| compound | space group | system | method | remark | E_form [eV] |
|---|---|---|---|---|---|
| YAuSi | P63mc | neutral Au vacancy, 24-atom cell, from the pure elements | optB88-vdW | doubtful: it includes the strain energy of another functional's geometry | 1.87 |